| Compound | Space group | System | Method | Result |
|---|---|---|---|---|
| Au2KRb | P4/mmm, no. 123 | - | r2SCAN+D3(BJ) | average volume per atom 30.9 Å³ per atom |
| Al2As3In3P2 | R3m, no. 160 | on the lattice of In3Ga2P2As3 | PBEsol0 | calculated band gap 2.12 eV |